Simulation summary

[r2SCAN+rVV10] BaNb4O6(001) (P4/mmm)/TiC(100) (Fm-3m) interface: work of interfacial separation = 2.86 J m⁻², smallest cross-interface atomic separation = 2.13 Å, interfacial contact potential = -1.10 eV
[r2SCAN] silver containing dissolved bismuth at 550 kelvin: ΔG_seg at grain boundaries = -0.357 eV, segregation energy at the most favorable site = -0.623 eV, change in crystal volume due to one solute atom = 12.8 Å3
[a dielectric-dependent hybrid + SOC] β-Al0.75In0.25GaO3/β-Al0.5Ga1.5O3 on β-Ga2O3(−201): electron barrier from the first layer into the second layer = -0.193 eV, calculated bandgap of the first layer = 5.53 eV, calculated bandgap of the second layer = 5.41 eV
[r2SCAN+rVV10 with HSE06 band edges] PdSe2/SnS2 vdW heterojunction: electron barrier from the bottom layer into the top layer = 1.16 eV
[r2SCAN+rVV10] InSe on WSe2: areal binding energy = 14.3 meV Å⁻², interlayer separation = 3.53 Å, interface dipole barrier = 0.0432 eV
[r2SCAN+rVV10] InBr(110) (Cmcm)/ZrMo2O8(001) (C2/c) interface: work of interfacial separation = 0.443 J m⁻², smallest cross-interface atomic separation = 2.41 Å, potential step due to the interface dipole = 0.0743 eV
[r2SCAN+rVV10 with HSE06 band edges] Pm-3m NbO(100) on P41212 TeO2(101) (remark: this method failed a lab check: a barrier's change between two metals on one substrate): Schottky barrier height for electrons = 1.74 eV, Schottky barrier height for holes = 2.38 eV
[r2SCAN+rVV10] La2O2S(0001) (P-3m1)/AlAs(111)A (F-43m) interface: work of interfacial separation = 1.78 J m⁻², smallest cross-interface atomic separation = 1.85 Å, potential step due to the interface dipole = -1.93 eV
[r2SCAN+rVV10 with HSE06 band edges] P4/mmm NbIr(101) on Pnma GdScO3(110) (remark: this method failed a lab check: a barrier's change between two metals on one substrate; 4f levels left out): Schottky barrier height for electrons = 2.48 eV, Schottky barrier height for holes = 3.80 eV
[r2SCAN+rVV10 with HSE06 band edges] AgGaSe2(101) (I-42d) deposited on TiO2(110) (P42/mnm): hole barrier from the film into the substrate = 2.65 eV, electron barrier from the substrate into the film = 0.660 eV
[r2SCAN+rVV10 with HSE06 band edges] Mg(0001) contact to 1L-ZrS3 (remark: the sheet didn't stay whole; this method failed a lab check: a barrier's change between two contacts, against spectra): Schottky barrier height for electrons = 0.0584 eV, Schottky barrier height for holes = 1.97 eV
[r2SCAN+rVV10] P63/mmc InSe(0001) on I-42d MgGeAs2(110): work of interfacial separation = 0.203 J m⁻², smallest cross-interface atomic separation = 3.44 Å, potential step due to the interface dipole = -0.0248 eV
[r2SCAN+rVV10] P4/mmm CoPt(100) on Fm-3m CeO2(110): smallest cross-interface atomic separation = 1.88 Å, potential step due to the interface dipole = 1.17 eV
[r2SCAN+rVV10] SrAgP(10-12) (P63/mmc)/GeO2(100) (P42/mnm) interface: work of interfacial separation = 1.13 J m⁻², smallest cross-interface atomic separation = 2.36 Å, potential step due to the interface dipole = -2.30 eV
[r2SCAN with hybrid band edges] ScO1.29N0.14 gate dielectric on 4H-SiC (remark: a learned potential made the glass; this method failed a lab check: barrier for electrons): electron barrier from the semiconductor into the insulator = 0.422 eV
[r2SCAN+rVV10] F-43m InSb(110) on F-43m SiGe(110): work of interfacial separation = 1.30 J m⁻², smallest cross-interface atomic separation = 2.56 Å, potential step due to the interface dipole = -0.693 eV
[r2SCAN+rVV10 with HSE06 band edges] PtS2(0001) (P-3m1) deposited on InSe(0001) (R3m): hole barrier from the film into the substrate = -0.199 eV, electron barrier from the substrate into the film = -0.123 eV
[r2SCAN+rVV10] MgWO4(010) (P2/c)/SiO2(100) (P41212) interface: smallest cross-interface atomic separation = 1.69 Å
[r2SCAN+rVV10 with HSE06 band edges] ZrSeS/PtSe2 vdW heterojunction: electron barrier from the bottom layer into the top layer = -0.704 eV
[r2SCAN+rVV10] NbAs2(10-1) (C2/m)/Au(111) (Fm-3m) interface: work of interfacial separation = 1.41 J m⁻², smallest cross-interface atomic separation = 2.47 Å, interfacial contact potential = -0.255 eV
[r2SCAN with HSE06 band edges] Ga/InAlAs2(001) Schottky junction (remark: this method failed a lab check: a barrier's change between two contacts on one III–V crystal; this method failed a lab check: a barrier's change between two nitrides or other such compounds on Si or Ge): Schottky barrier height for electrons = 0.658 eV, Schottky barrier height for holes = 0.703 eV
[r2SCAN+rVV10] CdCN2(01-12) (R-3m)/AlGa3N4(010) (Cm) [wurtzite (11-20)] interface: work of interfacial separation = 0.977 J m⁻², smallest cross-interface atomic separation = 1.93 Å, potential step due to the interface dipole = -1.46 eV
[r2SCAN+rVV10] PdTe(10-11) (P63/mmc)/CdSe(10-10) (P63mc) interface: smallest cross-interface atomic separation = 2.57 Å, potential step due to the interface dipole = -0.163 eV
[r2SCAN+rVV10] Be(0001) (P63/mmc)/Bi2Ti4O11(201) (C2/c) interface: smallest cross-interface atomic separation = 1.56 Å, potential step due to the interface dipole = 0.544 eV
[r2SCAN+rVV10 with HSE06 band edges] GeSb2Te4(0001) (R-3m) deposited on MgAl2Se4(0001) (R-3m): hole barrier from the film into the substrate = 0.747 eV, electron barrier from the substrate into the film = -0.984 eV
[r2SCAN+rVV10] ZrOS(100) (P213)/MoSe2(0001) (P63/mmc) interface, lattice match 2: work of interfacial separation = 0.627 J m⁻², smallest cross-interface atomic separation = 2.85 Å, potential step due to the interface dipole = -0.00419 eV
[r2SCAN+rVV10] Ta(100) (Im-3m)/Hf3Te2(001) (I4/mmm) interface: work of interfacial separation = 1.46 J m⁻², smallest cross-interface atomic separation = 2.74 Å, interfacial contact potential = -0.116 eV
[r2SCAN+rVV10 with HSE06 band edges] ScSb(100) (Fm-3m) contact to AgAlO2(10-10) (P63/mmc) (remark: this method failed a lab check: a barrier's change between two metals on one substrate): Schottky barrier height for electrons = 0.249 eV, Schottky barrier height for holes = 2.63 eV
[HSE06 + SOC] GaAs/Al0.75Ga0.25As0.5625P0.4375 on GaAs(001): electron barrier from the first layer into the second layer = 0.0151 eV, hole barrier from the first layer into the second layer = 0.577 eV, calculated bandgap of the first layer = 1.30 eV, calculated bandgap of the second layer = 1.90 eV
[r2SCAN] Ir3Au on amorphous HfO2 (remark: a learned potential made the glass; this method failed a lab check: effective work function on HfO₂): WF_eff = 4.69 eV
[r2SCAN+rVV10 with HSE06 band edges] KAs(001) (P212121) deposited on YF3(010) (Pnma): hole barrier from the film into the substrate = 7.91 eV, electron barrier from the substrate into the film = -1.06 eV
[r2SCAN+rVV10] Dy(10-10) (P63/mmc)/GeAsSe(001) (Pnna) interface: smallest cross-interface atomic separation = 2.70 Å, potential step due to the interface dipole = -1.52 eV